compound; space group; system; theory; remark; result
intermetallic CaMgScIn; F-43m; -; DFT-PBEsol; -; mean atomic volume 24.5 Å³ per atom
AgCu2PS4; Pmn21; +0.8% uniaxial strain along [010]; BEEF-vdW; -; mean atomic volume 19.5 Å³ per atom
K3La3S3TeSe2; Cm; -; PBEsol+D3(BJ); doubtful: it includes the strain energy of another functional's geometry; formation enthalpy -1.81 eV/atom
LiCuInAlTe2S2; P1; -; PET-OMAD-S+D3(BJ) (machine-learned potential); -; B_0 49 GPa
NaZnSeH; R-3m; -0.75% biaxial strain in the (11-20) plane; DFT-HSE06; -; theoretical minimum direct band gap 3.300 eV
platinum nickel silicide (PtNiSi4); R-3m; -; revTPSS; -; theoretical band-gap energy 0.00 eV
MgCd3SeTe3; P3m1; +1.5% uniaxial strain along [11-20]; DFT (LDA); -; lowest optical-branch frequency at the BZ center (negative for an imaginary mode) 21.21 cm^-1
ordered Sn0.5Ge0.25Si0.25; P-4m2; -1% biaxial strain in the (001) plane; PBEsol on HSE06 bands + SOC; -; "electron mobility averaged over all directions at 300 K 12620 cm² V⁻¹ s⁻¹; electron mobility (strain-plane average, 300 K) 11730 cm² V⁻¹ s⁻¹; mobility of electrons along the normal to the strained plane at T = 300 K 14410 cm² V⁻¹ s⁻¹; orientation-averaged mobility of holes at 300 K 3041 cm² V⁻¹ s⁻¹; hole mobility at 300 K averaged over directions in the strained plane 3392 cm² V⁻¹ s⁻¹; μ_h (300 K, perpendicular to the strained plane) 2339 cm² V⁻¹ s⁻¹"